Computed values

At the rev-vdW-DF2 level, a Ge-on-Al substitution (Ge_Al) in monoclinic AlB3N4 (space group Pm, No. 6) (1 of 4 replaced) shows a net spin magnetic moment per cell of 0.999 μB and a highest spin magnetic moment among all atomic sites of 0.233 μB.